First-principles data

PdTl2 (space group No. 225) / r2SCAN / hyperbolic bandwidth: 0.00 eV / metric chroma (C*): 11 / color coordinate L*: 90 / a* value: -1 / CIELAB b*: 11 / minimum ħω_p over polarizations: 7.04 eV
BaBi2Sb (space group P4/mmm) / r2SCAN / hyperbolic bandwidth: 0.00 eV / metric chroma (C*): 6 / color coordinate L*: 88 / a* value: 1 / CIELAB b*: 6 / minimum ħω_p over polarizations: 6.14 eV
Tl2NiSe2 (space group No. 55) / r2SCAN+rVV10 / hyperbolic bandwidth: 0.00 eV / metric chroma (C*): 4 / color coordinate L*: 69 / a* value: 0.00 / CIELAB b*: -4 / total solar absorptance of a smooth, flat surface: 54 %
Sr3GeN (space group Pm-3m) / r2SCAN / hyperbolic bandwidth: 0.00 eV / metric chroma (C*): 13 / color coordinate L*: 51 / a* value: -3 / CIELAB b*: -13 / minimum ħω_p over polarizations: 2.33 eV